First-principles data

| crystal | symmetry | case | functional | remark | result |
|---|---|---|---|---|---|
| ordered KFeAl0.5Ga0.5H6 | C2 | (001) biaxial strain, ε = +1.5% | DFT-r2SCAN | - | distance from aluminum to the furthest atom in its first coordination sphere 1.801 Å; (001) out-of-plane strain -1.037 % |
| Au1 O2 Sr1 | C2/m | - | DFT-r2SCAN | - | volume per atom 15.9 Å3/atom |
| Ge1 Hf1 Y1 | I4/mmm | - | DFT-r2SCAN | - | near-Fermi-level density of states (DOS, window half-width ≈ 0.2 eV) 1.213 states/eV per atom |
| Ga2Al4N3As3 | P3m1 | - | DFT (LDA) | doubtful: it includes the strain energy of another functional's geometry | E_f -0.48 eV/atom |
| Co2 Mn1 Pt9 | P4/mmm | - | DFT-r2SCAN | - | elastic stiffness coefficient c13 189.5 GPa; elastic stiffness coefficient c33 331.9 GPa; elastic stiffness coefficient c44 115.9 GPa; largest atomic spin magnetic moment 4.142 μ_B; ν_VRH 0.323; polycrystalline longitudinal sound velocity 4.484 km/s |
| Co7 Cr1 | P4/mmm | - | TASK | - | calculated band gap 0.00 eV |
| Al1 Ga1 N1 Sb1 | P3m1 | - | DFT (LDA) | - | near-Fermi-level density of states (DOS, window half-width ≈ 0.2 eV) 0.344 states/eV per atom |
| Hg1 V1 | R-3m | - | MACE-MPA-0 (machine-learned potential) | not the ground state | lowest Γ-point phonon frequency excluding acoustic modes (imaginary reported as negative) 103.5 cm-1 |